Calculated properties

Within r²SCAN, Ba2Cl6Mg [P-62m] is found to have an electron effective mass m* of 0.57 m₀.

AuLaS2 [R-3m] was studied in SCAN, where its electron effective mass m* equals 0.75 m₀.

Within GGA-PBEsol, AuRbSe2 [P4/mbm] is found to have an electron effective mass m* of 0.60 m₀.

CdPbSSe [P3m1] was studied in AK13, where its electron effective mass m* equals 1.17 m₀.

Within MS-B86bl, CsHgKTe [F-43m] (remark: doubtful) is found to have an electron effective mass m* of 0.42 m₀.

ordered IrPTe0.25S0.75 [R3] was studied in r²SCAN, where its electron effective mass m* equals 0.61 m₀.

Within TASK, Lu2Zr2Se7 [Fd-3m] is found to have an electron effective mass m* of 0.37 m₀.

Within LDA, CaLi2Se4Si [I-4] (remark: doubtful) is found to have an electron effective mass m* of 0.64 m₀.